DFT results

Within DFT-PBEsol, the (001) surface of MgCuAl2 (space group Cmcm) (14.1 Å film) is found to have a mean nearest-neighbor separation of 2.531 Å, a vertical distance between the film's topmost and bottommost nuclei of 13.34 Å and a shortest interatomic distance d$_{min}$ of 2.474 Å.

TaAs$_{2}$(110) (space group #12) (t$_{film}$ = 12.5 Å) was studied in DFT-PBEsol, where its mean nearest-neighbor separation equals 2.591 Å, its vertical distance between the film's topmost and bottommost nuclei equals 11.62 Å and its shortest interatomic distance d$_{min}$ equals 2.437 Å.